DFT results

r2SCAN+rVV10 gives Rb₂PtS₂ (space group Immm, No. 71) a principal component of the electric field gradient at the rubidium site of 4.04 ×10²¹ V/m², a Rb quadrupolar asymmetry parameter ηQ of 0.75, an absolute value of the nuclear quadrupole coupling constant of rubidium of 13.0 MHz, a highest ν_NQR(Rb) of 7.10 MHz, a principal component of the electric field gradient at the sulfur site of -10.7 ×10²¹ V/m² and a S quadrupolar asymmetry parameter ηQ of 0.61. r2SCAN meta-GGA gives Ti₂Ni₉Ga (space group P4/mmm, No. 123) a principal component of the electric field gradient at the titanium site of 0.27 ×10²¹ V/m², a Ti quadrupolar asymmetry parameter ηQ of 0.00, an absolute value of the nuclear quadrupole coupling constant of titanium of 1.62 MHz, a highest ν_NQR(Ti) of 0.348 MHz, a principal component of the electric field gradient at the gallium site of 0.19 ×10²¹ V/m² and a Ga quadrupolar asymmetry parameter ηQ of 0.00. r2SCAN+rVV10 gives Ca₆P₂N (space group P2₁/c, No. 14) a principal component of the electric field gradient at the phosphorus site of -2.56 ×10²¹ V/m², a P quadrupolar asymmetry parameter ηQ of 0.76, a principal component of the electric field gradient at the nitrogen site of -1.53 ×10²¹ V/m², a N quadrupolar asymmetry parameter ηQ of 0.67, an absolute value of the nuclear quadrupole coupling constant of nitrogen of 0.757 MHz and a highest ν_NQR(N) of 0.695 MHz. r2SCAN meta-GGA predicts that Ba₂Mg₁₆Al (space group R3m, No. 160) has a principal component of the electric field gradient at the aluminum site of -1.16 ×10²¹ V/m², an Al quadrupolar asymmetry parameter ηQ of 0.00, an absolute value of the nuclear quadrupole coupling constant of aluminum of 4.11 MHz and a highest ν_NQR(Al) of 1.23 MHz. r2SCAN meta-GGA predicts that Rb2La2IrO7 (space group R-3c) has a principal component of the electric field gradient at the rubidium site of -9.33 ×10²¹ V/m², a Rb quadrupolar asymmetry parameter ηQ of 0.00, an absolute value of the nuclear quadrupole coupling constant of rubidium of 30.1 MHz, a highest ν_NQR(Rb) of 15.1 MHz, a principal component of the electric field gradient at the lanthanum site of -9.82 ×10²¹ V/m² and a La quadrupolar asymmetry parameter ηQ of 0.04. r2SCAN meta-GGA predicts that La₂Cu₄AuGa₃ (space group P4̄m2, No. 115) has a principal component of the electric field gradient at the lanthanum site of -4.48 ×10²¹ V/m², a La quadrupolar asymmetry parameter ηQ of 0.29, an absolute value of the nuclear quadrupole coupling constant of lanthanum of 22.3 MHz and a highest ν_NQR(La) of 4.74 MHz. r2SCAN+U gives Co2HTeO6 (space group P1) a principal component of the electric field gradient at the hydrogen site of 3.76 ×10²¹ V/m², a H quadrupolar asymmetry parameter ηQ of 0.07, an absolute value of the nuclear quadrupole coupling constant of hydrogen of 0.260 MHz, a highest ν_NQR(H) of 0.199 MHz, a principal component of the electric field gradient at the tellurium site of -12.6 ×10²¹ V/m² and a Te quadrupolar asymmetry parameter ηQ of 0.91. r2SCAN+U gives Fe3Si2O8 (space group P21/c) a principal component of the electric field gradient at the silicon site of 2.50 ×10²¹ V/m² and a Si quadrupolar asymmetry parameter ηQ of 0.31. r2SCAN meta-GGA predicts that CuAl (space group P2₁3, No. 198) has a principal component of the electric field gradient at the copper site of -1.27 ×10²¹ V/m², a Cu quadrupolar asymmetry parameter ηQ of 0.00, an absolute value of the nuclear quadrupole coupling constant of copper of 6.76 MHz, a highest ν_NQR(Cu) of 3.38 MHz, a principal component of the electric field gradient at the aluminum site of -1.16 ×10²¹ V/m² and an Al quadrupolar asymmetry parameter ηQ of 0.00. r2SCAN meta-GGA predicts that YMnSi (space group Pnma) has a principal component of the electric field gradient at the yttrium site of -2.16 ×10²¹ V/m², an Y quadrupolar asymmetry parameter ηQ of 0.47, a principal component of the electric field gradient at the manganese site of 1.88 ×10²¹ V/m², a Mn quadrupolar asymmetry parameter ηQ of 0.73, an absolute value of the nuclear quadrupole coupling constant of manganese of 15.0 MHz and a highest ν_NQR(Mn) of 4.16 MHz. r2SCAN meta-GGA gives Sc₂MnSnC (space group P4/mmm, No. 123) a principal component of the electric field gradient at the scandium site of -9.49 ×10²¹ V/m², a Sc quadrupolar asymmetry parameter ηQ of 0.06, an absolute value of the nuclear quadrupole coupling constant of scandium of 50.5 MHz, a highest ν_NQR(Sc) of 10.8 MHz, a principal component of the electric field gradient at the manganese site of -13.3 ×10²¹ V/m² and a Mn quadrupolar asymmetry parameter ηQ of 0.10. r2SCAN meta-GGA predicts that Ti₂ZnIn (space group I4/mmm, No. 139) has a principal component of the electric field gradient at the titanium site of 0.69 ×10²¹ V/m², a Ti quadrupolar asymmetry parameter ηQ of 0.00, an absolute value of the nuclear quadrupole coupling constant of titanium of 4.15 MHz, a highest ν_NQR(Ti) of 0.889 MHz, a principal component of the electric field gradient at the zinc site of -5.90 ×10²¹ V/m² and a Zn quadrupolar asymmetry parameter ηQ of 0.00. r2SCAN meta-GGA gives AgSiF5 (space group C2/c) a principal component of the electric field gradient at the silver site of 4.46 ×10²¹ V/m², an Ag quadrupolar asymmetry parameter ηQ of 0.91, a principal component of the electric field gradient at the silicon site of 6.45 ×10²¹ V/m² and a Si quadrupolar asymmetry parameter ηQ of 0.14. r2SCAN meta-GGA predicts that Ca2MgAg4Zn3 (space group P-4m2) has a principal component of the electric field gradient at the calcium site of 1.15 ×10²¹ V/m², a Ca quadrupolar asymmetry parameter ηQ of 0.35, an absolute value of the nuclear quadrupole coupling constant of calcium of 1.14 MHz, a highest ν_NQR(Ca) of 0.241 MHz, a principal component of the electric field gradient at the magnesium site of -0.29 ×10²¹ V/m² and a Mg quadrupolar asymmetry parameter ηQ of 0.00. r2SCAN meta-GGA gives Sr2GeS8O28 (space group P21/c) a principal component of the electric field gradient at the strontium site of 3.43 ×10²¹ V/m², a Sr quadrupolar asymmetry parameter ηQ of 0.82, an absolute value of the nuclear quadrupole coupling constant of strontium of 25.3 MHz, a highest ν_NQR(Sr) of 3.97 MHz, a principal component of the electric field gradient at the germanium site of 3.58 ×10²¹ V/m² and a Ge quadrupolar asymmetry parameter ηQ of 0.70. r2SCAN+rVV10 predicts that Y₂ScTe₂ (space group P4/mbm, No. 127) has a principal component of the electric field gradient at the yttrium site of -3.95 ×10²¹ V/m², an Y quadrupolar asymmetry parameter ηQ of 0.38, a principal component of the electric field gradient at the scandium site of -3.95 ×10²¹ V/m², a Sc quadrupolar asymmetry parameter ηQ of 0.00, an absolute value of the nuclear quadrupole coupling constant of scandium of 21.0 MHz and a highest ν_NQR(Sc) of 4.50 MHz. r2SCAN meta-GGA gives Ta3MoCr8 (space group P3m1) a principal component of the electric field gradient at the molybdenum site of 0.17 ×10²¹ V/m², a Mo quadrupolar asymmetry parameter ηQ of 0.00, an absolute value of the nuclear quadrupole coupling constant of molybdenum of 0.093 MHz and a highest ν_NQR(Mo) of 0.028 MHz. r2SCAN meta-GGA gives V4CoRh4 (space group I4/mmm) a principal component of the electric field gradient at the vanadium site of -0.70 ×10²¹ V/m², a V quadrupolar asymmetry parameter ηQ of 0.08, an absolute value of the nuclear quadrupole coupling constant of vanadium of 0.877 MHz, a highest ν_NQR(V) of 0.188 MHz, a principal component of the electric field gradient at the cobalt site of -3.65 ×10²¹ V/m² and a Co quadrupolar asymmetry parameter ηQ of 0.00. r2SCAN meta-GGA predicts that MgZr₅Ni₆ (space group Immm, No. 71) has a principal component of the electric field gradient at the magnesium site of 0.68 ×10²¹ V/m², a Mg quadrupolar asymmetry parameter ηQ of 0.60, an absolute value of the nuclear quadrupole coupling constant of magnesium of 3.25 MHz and a highest ν_NQR(Mg) of 0.918 MHz. r2SCAN meta-GGA gives Sr2LaPt9 (space group R-3m) a principal component of the electric field gradient at the strontium site of -0.14 ×10²¹ V/m², a Sr quadrupolar asymmetry parameter ηQ of 0.00, an absolute value of the nuclear quadrupole coupling constant of strontium of 1.02 MHz, a highest ν_NQR(Sr) of 0.169 MHz, a principal component of the electric field gradient at the lanthanum site of 16.1 ×10²¹ V/m² and a La quadrupolar asymmetry parameter ηQ of 0.00. r2SCAN+U predicts that Ba₂Cu₂CrF₁₂ (space group P1̄, No. 2) has a principal component of the electric field gradient at the barium site of -2.94 ×10²¹ V/m², a Ba quadrupolar asymmetry parameter ηQ of 0.80, an absolute value of the nuclear quadrupole coupling constant of barium of 16.8 MHz, a highest ν_NQR(Ba) of 9.24 MHz, a principal component of the electric field gradient at the copper site of -19.3 ×10²¹ V/m² and a Cu quadrupolar asymmetry parameter ηQ of 0.75. r2SCAN meta-GGA gives VCoRhZn (space group P4mm, No. 99) a principal component of the electric field gradient at the vanadium site of 1.93 ×10²¹ V/m², a V quadrupolar asymmetry parameter ηQ of 0.20, an absolute value of the nuclear quadrupole coupling constant of vanadium of 2.43 MHz, a highest ν_NQR(V) of 0.518 MHz, a principal component of the electric field gradient at the cobalt site of 0.37 ×10²¹ V/m² and a Co quadrupolar asymmetry parameter ηQ of 0.21. r2SCAN meta-GGA gives CaF2 (space group P42/mnm) a principal component of the electric field gradient at the calcium site of 2.60 ×10²¹ V/m², a Ca quadrupolar asymmetry parameter ηQ of 0.42, an absolute value of the nuclear quadrupole coupling constant of calcium of 2.56 MHz, a highest ν_NQR(Ca) of 0.540 MHz, a principal component of the electric field gradient at the fluorine site of -1.55 ×10²¹ V/m² and a F quadrupolar asymmetry parameter ηQ of 0.06. r2SCAN meta-GGA predicts that TaNbPdPt (space group P4mm) has a principal component of the electric field gradient at the tantalum site of 5.09 ×10²¹ V/m², a Ta quadrupolar asymmetry parameter ηQ of 0.00, an absolute value of the nuclear quadrupole coupling constant of tantalum of 390 MHz, a highest ν_NQR(Ta) of 83.5 MHz, a principal component of the electric field gradient at the niobium site of 1.37 ×10²¹ V/m² and a Nb quadrupolar asymmetry parameter ηQ of 0.00. r2SCAN meta-GGA gives Sc₄V₂Al₃C₃ (space group C2/c, No. 15) a principal component of the electric field gradient at the vanadium site of 3.65 ×10²¹ V/m², a V quadrupolar asymmetry parameter ηQ of 0.70, an absolute value of the nuclear quadrupole coupling constant of vanadium of 4.59 MHz and a highest ν_NQR(V) of 0.932 MHz. r2SCAN meta-GGA predicts that Pd₁₄PtCu (space group Amm2, No. 38) has a principal component of the electric field gradient at the copper site of -0.28 ×10²¹ V/m², a Cu quadrupolar asymmetry parameter ηQ of 0.13, an absolute value of the nuclear quadrupole coupling constant of copper of 1.47 MHz and a highest ν_NQR(Cu) of 0.739 MHz. r2SCAN meta-GGA predicts that HfZrTiRh (space group Imm2, No. 44) has a principal component of the electric field gradient at the rhodium site of 6.10 ×10²¹ V/m² and a Rh quadrupolar asymmetry parameter ηQ of 0.27. r2SCAN meta-GGA predicts that Na₃LiFeH₆ (space group R3̄m, No. 166) has a principal component of the electric field gradient at the sodium site of -3.28 ×10²¹ V/m², a Na quadrupolar asymmetry parameter ηQ of 0.19, an absolute value of the nuclear quadrupole coupling constant of sodium of 8.24 MHz, a highest ν_NQR(Na) of 4.14 MHz, a principal component of the electric field gradient at the lithium site of -0.34 ×10²¹ V/m² and a Li quadrupolar asymmetry parameter ηQ of 0.00. r2SCAN meta-GGA gives AgCuCdSiSe₄ (space group I4̄, No. 82) a principal component of the electric field gradient at the silver site of -0.46 ×10²¹ V/m², an Ag quadrupolar asymmetry parameter ηQ of 0.00, a principal component of the electric field gradient at the copper site of -1.70 ×10²¹ V/m², a Cu quadrupolar asymmetry parameter ηQ of 0.00, an absolute value of the nuclear quadrupole coupling constant of copper of 9.04 MHz and a highest ν_NQR(Cu) of 4.52 MHz. r2SCAN meta-GGA predicts that LiPuN₂ (space group I4₁/amd, No. 141) has a principal component of the electric field gradient at the lithium site of 0.25 ×10²¹ V/m², a Li quadrupolar asymmetry parameter ηQ of 0.00, an absolute value of the nuclear quadrupole coupling constant of lithium of 0.238 MHz, a highest ν_NQR(Li) of 0.119 MHz, a principal component of the electric field gradient at the nitrogen site of -1.56 ×10²¹ V/m² and a N quadrupolar asymmetry parameter ηQ of 0.13. r2SCAN+rVV10 gives CsNa₃I₄ (space group Cmmm, No. 65) a principal component of the electric field gradient at the cesium site of 3.82 ×10²¹ V/m², a Cs quadrupolar asymmetry parameter ηQ of 0.68, an absolute value of the nuclear quadrupole coupling constant of cesium of 0.317 MHz and a highest ν_NQR(Cs) of 0.065 MHz. r2SCAN+rVV10 gives RbLiGaI3 (space group P21/m) a principal component of the electric field gradient at the rubidium site of 0.99 ×10²¹ V/m², a Rb quadrupolar asymmetry parameter ηQ of 0.63, an absolute value of the nuclear quadrupole coupling constant of rubidium of 3.20 MHz, a highest ν_NQR(Rb) of 1.70 MHz, a principal component of the electric field gradient at the lithium site of -0.039 ×10²¹ V/m² and a Li quadrupolar asymmetry parameter ηQ of 0.68.